Ca4 H12 Rh3 (Im3̄m, No. 229); r2SCAN; phonon-limited resistivity at 300 K along the best direction in r2SCAN: 3.77 μΩ cm
D022 tantalum trialuminide; r2SCAN; phonon-limited resistivity at 300 K along the best direction in r2SCAN: 23.06 μΩ cm; ratio of the highest to the lowest resistivity by direction in r2SCAN: 1.05; phonon-limited resistivity at 77 K by Ziman's formula in r2SCAN: 1.92 μΩ cm; rise of the phonon-limited resistivity with temperature at 300 K: 0.42 % per K; Drude lifetime of the electrons at 300 K in r2SCAN: 55.9 fs; plasma energy in r2SCAN: 1.93 eV
Al3 Be1 Y1 (I4mm, No. 107); r2SCAN; phonon-limited resistivity at 300 K along the best direction in r2SCAN: 23.34 μΩ cm; ratio of the highest to the lowest resistivity by direction in r2SCAN: 1.18; phonon-limited resistivity at 77 K by Ziman's formula in r2SCAN: 2.75 μΩ cm; rise of the phonon-limited resistivity with temperature at 300 K: 0.404 % per K; Drude lifetime of the electrons at 300 K in r2SCAN: 17.7 fs; plasma energy in r2SCAN: 3.36 eV
Al1 N1 Sc3 (Pm3̄m, No. 221); r2SCAN; phonon-limited resistivity at 300 K along the best direction in r2SCAN: 22.66 μΩ cm; ratio of the highest to the lowest resistivity by direction in r2SCAN: 1; phonon-limited resistivity at 77 K by Ziman's formula in r2SCAN: 1.74 μΩ cm; rise of the phonon-limited resistivity with temperature at 300 K in r2SCAN: 0.42 % per K; Drude lifetime of the electrons at 300 K: 22.5 fs; plasma energy in r2SCAN: 3.10 eV